formula; space group; system; functional; defect formation enthalpy ΔH_f [eV]
SrBi2O6; P-31m; neutral O vacancy, O-rich; r2SCAN+rVV10; 2.02
triclinic Mg19AgGe20N40; #1; neutral vacant N site, μ_N at the N-rich limit; r²SCAN; 0.24
orthorhombic Cd2AgTlS4; #31; neutral vacant Ag site, μ_Ag at the Ag-rich limit; r2SCAN+rVV10; 1.30
orthorhombic NiK2S2; #71; neutral vacant S site, μ_S at the S-rich limit; r²SCAN; 3.14
rhombohedral Ta3Ni5O12; #148; neutral vacant O site, μ_O at the O-rich limit; r²SCAN; 3.78
Sc7Ti22TaW3N33; Cm; neutral N vacancy, N-rich; r²SCAN; 0.41
BaSr3Mn2Ti2O12; P63/mmc; neutral O vacancy, O-rich; r²SCAN; 3.00
orthorhombic Sr5As2Te2; #63; neutral vacant Te site, μ_Te at the Te-rich limit; r2SCAN+rVV10; 4.31
monoclinic AlCdKP2; #10; neutral vacant Cd site, μ_Cd at the Cd-rich limit; r²SCAN; 2.27
Mn2FeVN4; P4/mmm; neutral N vacancy, N-rich; r²SCAN; 0.31
TiNiSi-type SnPtLa; -; neutral vacant Pt site, μ_Pt at the Pt-rich limit; r²SCAN; 2.50
rhombohedral NbZrSrBaO6; #148; neutral vacant Zr site, μ_Zr at the Zr-rich limit; r²SCAN; 0.47